compound; space group; system; theory; remark; result
a 4-atom In cluster on TiN(111), with a full layer of NH in the places of the next N; -; lowest heaped or upright form; r2SCAN+rVV10; an idealized termination; "shortest In-In distance within the cluster 3.12 Å; shortest distance to a surface N atom 2.22 Å; net Bader charge on the cluster 2.36 e; net Hirshfeld spin moment on the cluster 0.0 μB; adhesion energy against the free cluster frozen in this shape (positive if bound) 2.41 eV"
Si_C near the 4H-SiC(0001)/Al2O3 interface; -; 0.5 Å into the 4H-SiC from interface 2, the C face, (000-1), of 4H-SiC against Al2O3, at a site bonded to 1 O + 3 Si; HSE06; "one site in one model; involves a charge that breaks a bond of the interface's own; this method missed its lab check; includes rebonding"; mass-weighted displacement ΔQ between the charge states (0/-2) 12.7 amu^½ Å
otherwise H-covered Si(110); -; band of the bend of SiH bonded to three Si (4 modes per cell) at the reacting site after the step H2O(g) → OH* + H* (at two bonded surface atoms (bare Si and bare Si)), 1.3 nm² cell; rev-vdW-DF2; "not checked against measurements; the product may have lower forms"; infrared intensity (per cell, field normal to the surface) 2.8 km/mol
complex formation equilibrium C6H5NO2 + [TiO(H2O)5]²⁺ ⇌ [TiO(C6H5NO2)(H2O)4]²⁺ + H2O in aqueous medium; -; ligand, in any protonation state: picolinate; r2SCAN-D4/SMD//B3LYP-D4 with no outer waters; not checked against measurements, and ωB97M-V/SMD's mean absolute error on binding constants is 9.3 log units; log10 of the equilibrium constant at 25 °C 4.9
Zr at the Rh(111)/TaN(0001) coincidence interface with Ta-terminated WC-type TaN; -; one solute atom per 1.00 nm², matched at 16:13 surface cells, rotated by 13.9°, TaN strained by 1.5% and 1.5%; PBEsol; "the same calculation in r2SCAN missed its lab check; an idealized interface, with no sites tried inside the TaN; the conductor would break within itself first"; Rice-Wang change in the work of separation per solute atom (negative if embrittling) (solute on the TaN fracture surface) 2.24 eV
non-crystalline In-Zn oxide of metal composition In:Zn = 2:1; -; "O atom (bonded to 3 In and 1 Zn; 3.77 Å from the defect) at an O vacancy (charge 0; the missing O was bonded to 3 In and 1 Zn; nearest metals In at 2.0 Å, In at 2.1 Å, In at 2.5 Å, Zn at 2.8 Å and In at 3.0 Å)"; r2SCAN; "not checked against measurements; a learned potential made the glass; it may ionize in a larger cell; with the core hole its sign may differ"; "initial-state O 1s binding-energy shift (relative to its element's mean in the defect-free film) 0.16 eV; initial-state O 1s binding-energy shift (relative to the same atom without the defect) 0.19 eV"
subsurface interstitial O under the Al/Ru-terminated RuAl(110) surface; -; the most weakly bound atom of an adsorbed layer of 5.3 O atoms/nm² (4 per cell), with the others left on the surface, most stable site up to 2.15 Å deep; rev-vdW-DF2; -; "height of O above the clean surface's top atoms -0.74 Å; distance from O to the nearest Al 1.87 Å; distance from O to the nearest Ru 2.15 Å; distance from O to the nearest other O of the layer 2.70 Å; Bader charge of O -1.36 e"
diamond-cubic Ge; -; S substitutional next to a C substitutional, at the measured lattice, charge +1, spin 1/2, about C3v symmetry, nucleus: Ge with 4 Ge at 2.44 to 2.46 Å, 3.52 Å from the atom with the most spin, mean of 3 alike; r2SCAN on HSE06 geometries; -; net spin on the atom (in its Voronoi cell) 0.037 electrons
amorphous indium gallium zinc oxide with an atomic ratio of In:Ga:Zn = 2:3:1; -; "H atom (neighbours Ga at 1.63 Å (which has 4 O), Ga at 2.00 Å (5 O); nearest O at 2.41 and 2.53 Å) at an O vacancy with one H 4.0 Å away (charge 0; as H on metal; the missing O was bonded to 2 In and 2 Ga; the metals nearest to the vacant site are In at 1.7 Å, Zn at 1.8 Å, Ga at 2.2 Å, Ga at 3.2 Å and Ga at 3.6 Å)"; LAK on r2SCAN geometries; "not checked against measurements; a learned potential made the glass; it may ionize in a larger cell; this form is never the stable one in HSE06"; "isotropic ¹H hyperfine coupling 26.7 MHz; principal ¹H hyperfine value (smallest in size) 25.6 MHz; principal ¹H hyperfine value (middle in size) 26.0 MHz; principal ¹H hyperfine value (largest in size) 28.5 MHz"
bare tetragonal SrTiO3(001), TiO2-ended; -; ordered monolayer of the thiol C10H5F17S (R-SH → RS* + H*, R = 1H,1H,2H,2H-perfluorodecyl, H* on a surface anion), 1.65 molecules per nm², 1 per cell; r2SCAN+rVV10 on rev-vdW-DF2 geometries; not checked against measurements; reaction energy per molecule (from the uncoated surface and the gas, negative if favourable) -2.51 eV
gaseous BEt2Cl; -; name: chlorodiethylborane; binary-encounter-Bethe (BEB) theory on G0W0 levels//ωB97X-D3(BJ); not checked against measurements; "total electron-impact ionization cross section at 100 eV 16.8 Å²; total electron-impact ionization cross section at 200 eV 13.1 Å²; total electron-impact ionization cross section at 500 eV 7.55 Å²; total electron-impact ionization cross section at 1000 eV 4.55 Å²"
bare GeO2 rutile (110); -; etch step COF2(g) → COF (on 1 O) + F (on 1 Ge) (COF2 breaking its C-F bond), 1.07 nm² cell; HSE06-D3(BJ)//r2SCAN+rVV10; "not checked against measurements; sensitive to the slab's thickness"; "adsorption energy before reaction (negative if bound) -0.68 eV; reaction energy (from the separated reactants to the product) -1.50 eV"
diffusion of the Sc self-interstitial along the Σ3 (112)[1-10] symmetric tilt grain boundary in L12 Al3Sc; -; -; PBEsol; "not checked against measurements; a path might leave an antisite behind; may depend on the cell's width; the defect's lowest form includes an antisite, and might come apart"; "migration barrier in the easiest direction minus the bulk's 1.57 eV; migration barrier in the easiest direction minus the bulk's, plus the segregation energy -1.78 eV"
F on O's site in amorphous Ga-Zn oxide (Ga:Zn = 5:1); -; at an O site originally bonded to Ga at 1.85 Å, Ga at 1.86 Å, Ga at 1.96 Å, Fermi level at the conduction band minimum, against ½F2 and ½O2; DD-PBE0; "a learned potential made the glass; not checked against measurements; one site in one model; may include the glass's own relaxation; includes a lasting rearrangement of the glass"; formation energy (charge +1) 0.44 eV
amorphous phase of HfSiO4; -; reaction Si-O + CH3OH → Si-OCH3 + H-O of one molecule with one Si-O bond, at one 1.62 Å bond picked for a low transition state, with the attacked Si bonded to 4 O, and the leaving O to 1 Si and 2 Hf at angles of 93° and 171° to the bond; rev-vdW-DF2 on r2SCAN+rVV10 geometries; "barely checked against measurements; a learned potential made the glass; other bonds change too; probably about 0.2 eV too low, to judge by coupled cluster on molecules; the search is unsure in glasses with a metal; the highest of 2 saddles; includes the molecule's move from another atom, where it may react more easily; the attacked bond doesn't fully break; a higher saddle may lie on the way"; activation barrier (from the molecule's lowest state beside the bond) 1.25 eV
isolated Ni adatom on Ru(0001) under 3% biaxial tensile strain; -; -; r2SCAN+rVV10; the program warned about an electronic state; energy in the hcp hollow less that in the fcc hollow -0.217 eV
gaseous GaMe3(AsH3); -; name: (arsine)trimethylgallium; binary-encounter-Bethe (BEB) theory on G0W0 levels//ωB97X-D3(BJ); not checked against measurements; "total electron-impact ionization cross section at 70 eV 18.9 Å²; total electron-impact ionization cross section at 100 eV 18.0 Å²; total electron-impact ionization cross section at 200 eV 14.1 Å²; total electron-impact ionization cross section at 500 eV 8.31 Å²; total electron-impact ionization cross section at 1000 eV 5.10 Å²"
ordered Hf0.5Zr0.5O2; Pc, #7; H interstitial next to an Y-for-Hf substitution, polar orthorhombic phase, Hf and Zr in alternate (001) planes, charge +1, spin 1/2, about C1 symmetry, nucleus: O with 2 Zr at 2.11 to 2.16 Å, 1 O at 2.34 Å and 1 Y at 2.38 Å, with the most spin; r2SCAN on HSE06 geometries; in a test radical the isotropic part was over 25% off the all-electron value; "isotropic ¹⁷O hyperfine coupling a -76.0 MHz; axial ¹⁷O hyperfine coupling b (A∥ = a + 2b) -83.8 MHz"
Ir in the Mo Σ17 (530)[001] symmetric tilt GB (bcc); -; one solute atom per 0.87 nm²; r2SCAN; this method missed its lab check; segregation energy from a substitutional site in bulk Mo (negative if bound) (most stable site) -1.35 eV
5-atom tin cluster supported on monolayer HfS2 in the 1T phase; -; lowest form found, unreacted with the surface; rev-vdW-DF2; "the same calculation in r2SCAN+rVV10 missed its lab check; the program warned about an electronic state"; binding energy per atom against free atoms (positive if bound) 2.68 eV
clean iridium (111) surface; -; ordered monolayer of the carboxylic acid C7H6O2 (R-COOH → RCOO* + ½ H2, R = phenyl); rev-vdW-DF2; this kind of calculation missed its lab check; packing density with the lowest energy per molecule (out of 3.93, 4.49 and 5.24) 3.93 molecules/nm²
vacuum-separated HfO2 (-111) slab containing 6 cation layers and constructed from the monoclinic structure (space group P21/c); -; with 2 H2O taken up on each face per 44 Å² cell; r2SCAN+rVV10; not checked against measurements; "effective coordination number in cation layer 1 (counted from the surface, mean of both faces) 6.5; effective coordination number in cation layer 2 (counted from the surface, mean of both faces) 6.8; effective coordination number in cation layer 3 (counted from the surface, mean of both faces) 6.7"
C-type Y2O3; -; Y vacancy defect next to a Hf-for-Y substitution, charge -2, on the Y site with 6 O at 2.28 Å and the Y site with 6 O at 2.25 to 2.33 Å, atom: O with 3 Y at 2.13 to 2.24 Å, 2.6 Å from the defect; r2SCAN; -; "Bader charge of O (ground state) -1.42 e; change in the Bader charge of O (from the perfect crystal) 0.05 e"
amorphous In-Ga-Zn oxide (In:Ga:Zn = 1:3:2); -; "Zn atom (bonded to 4 O; 3.75 Å from the defect) at interstitial H (charge +1; as a hydroxyl; nearest metals Ga at 2.3 Å, Ga at 2.4 Å, Zn at 2.5 Å, Zn at 2.9 Å and Ga at 3.1 Å)"; r2SCAN; "such values missed their lab check; a learned potential made the glass; includes a lasting rearrangement of the glass"; "quadrupole coupling C_Q of ⁶⁷Zn 12.0 MHz; field-gradient asymmetry η 0.85"